crystal  symmetry  case  theory  result
SbGa₃Se₆  P2₁/m, no. 11  -  N12-SX  theoretical Eg^dir 1.533 eV
MgAsP  Pna21  -  GGA-PBEsol  E_f -0.3 eV/atom
Th3P4-type La₃Te₄  -  under uniaxial strain of -1% in the [110] direction  GGA-PBEsol  N(E) within ~0.4 eV of EF 0.724 states/eV per atom; E_strained − E_unstrained 0.727 meV/atom; uniaxial stress (tension positive) -0.774 GPa
Ga4PBi3  P-43m  -  DFT-LDA  E_f 0.0 eV/atom
Cs₂LiCrH₆  P3̄m1, no. 164  ferromagnetic (0001) planes stacked antiferromagnetically  GGA-PBEsol  maximum local spin moment 2.860 Bohr magnetons; E − E(FM start) 0.27 meV per Cr atom
MnPt₄Zn₃  Pmmm, no. 47  -  GGA-PBEsol  E_f -0.5 eV/atom
orthorhombic UB₂C  -  -  PBEsol+SOC  N(E) within ~0.2 eV of EF 1.327 states/eV per atom
Rb₂K₂Pb₂SnSi  Amm2, no. 38  -  GGA-PBEsol  N(E) within ~0.2 eV of EF 0.731 states/eV per atom